Calculated properties

In₂LaPt (Cmcm, No. 63) was studied in r2SCAN, where its resistivity times mean free path along worst axis equals 21.9 ×10⁻¹⁶ Ω m².